First-principles data

1. indium gallium oxide (amorphous, 1 In per 5 Ga), Ga atom (bonded to 5 O; 3.70 Å from the defect) at an O vacancy (charge 0; the missing O was bonded to 3 Ga; nearest metals Ga at 1.5 Å, Ga at 1.8 Å, Ga at 2.4 Å, Ga at 2.9 Å and In at 3.6 Å): LAK on r2SCAN geometries (remark: such values missed their lab check; a learned potential made the glass) quadrupole coupling C_Q of ⁷¹Ga 18.5 MHz
2. gallium zinc oxide (amorphous, 5 Ga per 1 Zn), Ga atom (bonded to 4 O; 3.02 Å from the defect) at interstitial H (charge +1; as a hydroxyl; nearest metals Ga at 2.4 Å, Ga at 2.4 Å, Ga at 2.8 Å, Ga at 3.0 Å and Ga at 3.1 Å): DFT (r2SCAN) (remark: such values missed their lab check; a learned potential made the glass; the sign means little, as η is near 1) quadrupole coupling C_Q of ⁷¹Ga 18.0 MHz, field-gradient asymmetry η 0.98
3. amorphous Ga2O3, Ga atom (bonded to 4 O at 1.84 to 1.92 Å), defect-free, quenched sample 7: DFT (r2SCAN) (remark: such values missed their lab check; a learned potential made the glass) quadrupole coupling C_Q of ⁷¹Ga -20.3 MHz, field-gradient asymmetry η 0.48
4. indium gallium oxide (amorphous, 1 In per 2 Ga), Ga atom (bonded to 5 O at 1.82 to 2.25 Å), defect-free, quenched sample 8: DFT (r2SCAN) (remark: such values missed their lab check; a learned potential made the glass) quadrupole coupling C_Q of ⁷¹Ga 22.7 MHz, field-gradient asymmetry η 0.55